crystal  symmetry  case  theory  remark  effective mass of electrons [m_0]
CaBiO3  R-3, no. 148  -  PBEsol  -  0.50
LaLuO3  P3m1, no. 156  uniaxial [11-20] strain of -0.75%  AM05  doubtful  1.10
MgCd3STe3  R3m  -  r2SCAN  -  0.15
BaScSnF  P4/nmm, no. 129  -  r2SCAN  doubtful: two programs disagree under PBEsol  1.04
GdY3Sc4O12  Pm, no. 6  -  r2SCAN  doubtful  3.18
RuAsS  P21, no. 4  fixed RuAsSe cell  PBEsol  -  0.86
MgHgS2  Cm, no. 8  -  PBEsol  -  0.16
MgZn4S2Se3  R3m  -  PBEsol  -  0.13
CaB2O3F2  P31m  -  EV93  doubtful  3.78
La2S2HF  P-6m2, no. 187  fixed La2Se2HF cell  PBEsol  -  0.50
CaBi2TiO6  P-6m2, no. 187  -  r2SCAN  -  0.99
CdAl4SbAs3Se  Pm, no. 6  -  PBEsol  -  0.10
LaScGeN2O2  P3m1, no. 156  -  MS-PBEl  -  0.64
CO2  P42/mnm  -  rev-vdW-DF2  -  0.73
C2I4O2Pt2  C2/c, no. 15  at p = 4 GPa  r2SCAN+rVV10  -  0.91
CN2OSe2  P212121, no. 19  at p = 1 GPa  rev-vdW-DF2  -  1.29